DFT results

| Formula | Case | Functional | Remark | Initial-state O 1s binding-energy shift (relative to its element's mean in the defect-free film) [eV] | Initial-state O 1s binding-energy shift (relative to the same atom without the defect) [eV] |
|---|---|---|---|---|---|
| InGaZnO$_{4}$ with an amorphous structure | O atom (bonded to 1 In and 3 Zn; 2.92 Å from the defect) at an O vacancy (charge 0; the missing O was bonded to 2 Ga and 1 Zn; nearest metals Ga at 1.6 Å, Zn at 1.6 Å, Ga at 1.7 Å, Zn at 3.1 Å and In at 3.3 Å) | r²SCAN | not checked against measurements; a learned potential made the glass; with the core hole its sign may differ | 0.13 | 0.08 |